## HfAuGa (P-6m2), +4.5% biaxial strain in the (0001) plane
vdW-DF-C09 results
remark: doubtful
D(E) averaged from about 0.2 eV below to about 0.2 eV above E$_F$: 0.492 states/eV per atom
strain energy per atom: 62.79 meV per atom
mean in-plane normal stress in the tension-positive convention: 11.39 GPa

## MgZnO2 (Cm)
PBE results
remark: doubtful: the cell isn't fully relaxed
E$_{form}$: -1.97 eV atom⁻¹

## titania (TiO$_2$) (#181), -2% biaxial strain in the (0001) plane
LDA results
directional harmonic mean hole mass ⟨1/m$_h$*⟩⁻¹: 1.594 m_0
strain energy per atom: 3.105 meV per atom
mean in-plane normal stress in the tension-positive convention: -1.326 GPa
experimental value: unstrained TiO2 (anatase, I41/amd): hole mass = 0.8 m_e

## ordered Zr$_{0.25}$Ti$_{0.75}$O$_2$ (#1), +1% biaxial strain in the (001) plane, other dimensions held
GFN1-xTB (tight binding) results
remark: doubtful: it relaxed to a cell whose proportions differ from the given one's by over 8%
CBM effective mass: 8.55 m_0

## Au$_6$CSi$_2$ (#189), at 8 GPa
PBEsol results
volumetric change: -7.153 %

## MgNi$_2$O$_3$ (#164), -1% biaxial strain in the (0001) plane
PBEsol results
lattice parameter a: 2.941 Å
c: 7.182 Å
volumetric mass density: 5.854 g/cc
mean distance to the closest neighbouring atom: 2.076 Å
shortest Mg–neighbor distance in the first coordination shell: 2.073 Å
longest Mg–neighbour distance in the first coordination sphere: 2.073 Å

## DyNi3Au2 (P6/mmm)
PBE results
lattice parameter a: 8.857 Å
c: 4.286 Å

## hafnium mononitride (HfN) (#216)
PBEsol results
bulk modulus B: 209 GPa
experimental value: HfN (rock salt, Fm-3m): bulk modulus = 306 GPa (from single-crystal elastic constants)

## ordered Zr$_{0.5}$Ti$_{0.5}$Si (#65)
PBEsol results
minimum optical phonon frequency ω$_{min}$ at the Γ point (imaginary modes negative): 72.90 cm-1

## Ru$_2$SiO (#187)
PBE results
remark: doubtful: it includes the strain energy of another functional's geometry
E$_{form}$: -0.17 eV atom⁻¹

## HfNb$_2$TiO$_8$ (#35), +1.5% uniaxial strain along [001]
LDA results
D(E) averaged from about 0.4 eV below to about 0.4 eV above E$_F$: 0.557 states/eV per atom
highest spin magnetic moment among all atomic sites: 0.000 Bohr magnetons

## ordered Hf$_{0.25}$Zr$_{0.75}$O$_2$ (#166)
r2SCAN results
E$_{form}$: -3.77 eV atom⁻¹

## GeCrTe3, sheet, +3.2% biaxial strain in its plane
PBEsol results
total magnetic moment per atom: 0.60 μB/atom

## AlIn5As6 (Cm), -2% uniaxial strain along [010]
PBEsol results
longest As–neighbour distance in the first coordination sphere: 2.641 Å
strain averaged over the two transverse directions: 0.586 %

## Mn$_2$FeTe$_3$ (#167), at 2 GPa
PBEsol results
mean atomic volume: 17.9 Å^3/atom

## Mg$_2$CdPb (#216), on the lattice of Li2CdPb
PBEsol results
D(E) averaged from about 0.2 eV below to about 0.2 eV above E$_F$: 0.366 states/eV per atom

## CsCl-type InRh
MACE-MPA-0 (machine-learned potential) results
bulk modulus B: 142 GPa

## h-boron nitride (#194), +2% biaxial strain in the (0001) plane
rev-vdW-DF2 results
CBM effective mass: 0.52 m_0

## HfZr$_2$O$_6$ (#71), at 3 GPa
PBEsol results
mean atomic volume: 10.6 Å^3/atom

## ordered Zr$_{0.25}$Ti$_{0.75}$N (#12), +2% biaxial strain in the (010) plane
PBE results
D(E) averaged from about 0.2 eV below to about 0.2 eV above E$_F$: 0.434 states/eV per atom
strain energy per atom: 12.29 meV per atom
mean in-plane normal stress in the tension-positive convention: 9.484 GPa

## CaPbTi$_2$O$_6$ (#123), at 2 GPa
PBE results
mean atomic volume: 12.0 Å^3/atom

## InGa$_3$Se$_2$S$_2$ (#156), +3.6% biaxial strain in the (10-10) plane, other dimensions held
PBE+D3(BJ) results
CBM effective mass: 0.16 m_0

## InAlSbAs (R3m)
PBEsol results
minimum optical phonon frequency ω$_{min}$ at the Γ point (imaginary modes negative): 44.34 cm-1

## orthorhombic tridymite (SiO2) (C2221)
HSE06@PBE results
computed bandgap energy: 7.41 eV
experimental value: SiO2 (phase not stated): band gap = 9.0 eV (indirect)

## ordered WS$_{0.5}$Se$_{1.5}$ (#31), -1.5% biaxial strain in the (001) plane
PBE+D3(BJ) results
remark: doubtful
low-frequency dielectric constant: 12.9

## LiMgAuSn (F-43m)
revPBE results
D(E) averaged from about 0.2 eV below to about 0.2 eV above E$_F$: 0.198 states/eV per atom
Fermi velocity averaged over the Fermi surface: 8.299 10⁵ m/s

## NaScMn$_4$As$_4$ (#12)
MACE-MPA-0 (machine-learned potential) results
remark: without LO-TO splitting
highest optical phonon frequency at Γ: 273 cm-1

## InB$_5$As$_6$ (#38), at 3 GPa
GFN1-xTB (tight binding) results
remark: doubtful: it relaxed to a cell whose proportions differ from the given one's by over 8%
mean atomic volume: 16.2 Å^3/atom

## Zn$_3$S$_2$Te (#156)
GLLB-SC results
computed direct band gap: 0.998 eV

## Al$_5$InAsSb$_5$ (#8)
TPSS results
CBM effective mass: 0.10 m_0

## gallium(III) nitride (GaN), at 2.5 GPa
Tersoff (force field) results
minimum optical phonon frequency ω$_{min}$ at the Γ point (imaginary modes negative): 153.1 cm-1

## HfTiCoSi2 (I-4m2)
PBE results
total magnetic moment per atom: 0.25 μB/atom